Simulation summary

| Compound | Space group | System | Functional | Ionisation energy [eV] | observed |
|---|---|---|---|---|---|
| Ca4Hf3O10 | Pbca | (001) surface | DFT (r2SCAN) | 4.9 | - |
| cubic BaTiO3 | Pm-3m | (211) surface | r2SCAN+rVV10 | 6.2 | - |
| CdPtO2(OH)2 (100) | C2/m, monoclinic | - | r2SCAN+rVV10 | 4.9 | - |
| CsCaAs (001) | P4/nmm, tetragonal | - | DFT (r2SCAN) | 2.1 | - |
| CoRhGeO5 (102) | P2_1/c, monoclinic | non-spin-polarized | DFT (r2SCAN) | 6.5 | - |
| SnGe3(SeO3)8 (011) | P-1, triclinic | - | r2SCAN+rVV10 | 7.3 | - |
| RbB4CN3 | Cmcm | (001) surface | DFT (r2SCAN) | 1.5 | - |
| KBaScWO6 (100) | F-43m, cubic | - | DFT (PBEsol) | 4.3 | - |
| CuSi2N3 | Cc | (010) surface | DFT (r2SCAN) | 4.7 | - |
| rocksalt BaS (100) | Fm-3m, cubic | - | r2SCAN+rVV10 | 4.4 | BaS (cubic, Fm-3m): ionisation energy 4.9 eV (298 K, photoelectric threshold) |
| Ba24BeHf5O36 (2-10) | P-1, triclinic | - | DFT (r2SCAN) | 3.4 | - |
| ScAlSF4 (101) | P4/mmm, tetragonal | - | DFT (r2SCAN) | 6.7 | - |